First-principles data

Calculations on the Mg-Ag compound MgAg [No. 166] with PET-MAD-S 1.6 (machine-learned potential) yield an elastic stiffness c44 of 22.90 GPa, a Voigt-Reuss-Hill Poisson ratio ν_VRH of 0.349, a longitudinal sound velocity v_l (polycrystalline) of 3.638 km/s, a transverse acoustic velocity v_T in polycrystalline form of 1.754 km/s and a θ_D^el of 220.9 K.
Calculations on romarchite (stannous oxide) with rVV10 yield an elastic stiffness c44 of 23.42 GPa and a Voigt-Reuss-Hill Poisson ratio ν_VRH of 0.262.
Calculations on cobalt metastannate (CoSnO3) [No. 155] with SevenNet-l3i5 (machine-learned potential) yield an elastic stiffness c44 of 42.46 GPa.
With PET-OMat-S (machine-learned potential), we obtain for CFeO2Sr [No. 123] an elastic stiffness c44 of 25.61 GPa.
Calculations on Ga4Al3InN8 [R-3m] with PET-OMat-S+D3(BJ) (machine-learned potential) yield an elastic stiffness c44 of 121.1 GPa, a max. Γ phonon freq. (computed cell) of 743.5 cm^-1 and a mixing enthalpy with respect to R-3m GaInN2 and R-3m GaAlN2 of 68.17 meV/atom.
Calculations on barium tantalum oxide (Ba3Ta2O8) [No. 166] with SevenNet-l3i5+D3(BJ) (machine-learned potential) yield an elastic stiffness c44 of 20.38 GPa, a max. Γ phonon freq. (computed cell) of 855.8 cm^-1, a Voigt-Reuss-Hill Poisson ratio ν_VRH of 0.344, a longitudinal sound velocity v_l (polycrystalline) of 3.999 km/s, a transverse acoustic velocity v_T in polycrystalline form of 1.951 km/s and a θ_D^el of 250.1 K.
With DFT-PBEsol, we obtain for indium gallium aluminum arsenide (InGaAlAs3) [No. 156] an elastic stiffness c44 of 30.17 GPa.
Calculations on BaCCd2Te [No. 156] with DFT-PBE (remark: doubtful) yield an elastic stiffness c44 of 26.13 GPa, a Voigt-Reuss-Hill Poisson ratio ν_VRH of 0.299, a longitudinal sound velocity v_l (polycrystalline) of 3.351 km/s, a transverse acoustic velocity v_T in polycrystalline form of 1.796 km/s and a θ_D^el of 200.3 K.
With SevenNet-l3i5 (machine-learned potential), we obtain for magnesium hafnium arsenide (MgHfAs2) [No. 122] an elastic stiffness c44 of 13.54 GPa, a max. Γ phonon freq. (computed cell) of 211.9 cm^-1, a Voigt-Reuss-Hill Poisson ratio ν_VRH of 0.412, a longitudinal sound velocity v_l (polycrystalline) of 3.641 km/s, a transverse acoustic velocity v_T in polycrystalline form of 1.407 km/s and a θ_D^el of 156.3 K.
Calculations on barium cobalt nickel arsenide (BaCoNiAs2) [No. 119] with SevenNet-l3i5 (machine-learned potential) yield an elastic stiffness c44 of 20.89 GPa.
With PET-OMat-S+D3(BJ) (machine-learned potential), we obtain for scandium indium selenide (ScInSe3) [No. 156] an elastic stiffness c44 of 12.01 GPa.
Calculations on aluminum indium gallium nitride (Al2InGa3N6) [No. 157] with PET-MAD-S 1.6 (machine-learned potential) yield an elastic stiffness c44 of 93.25 GPa, a max. Γ phonon freq. (computed cell) of 748.4 cm^-1, a Voigt-Reuss-Hill Poisson ratio ν_VRH of 0.260, a Vickers hardness predicted by an empirical model of 16.07 GPa, a longitudinal sound velocity v_l (polycrystalline) of 7.727 km/s and a transverse acoustic velocity v_T in polycrystalline form of 4.401 km/s.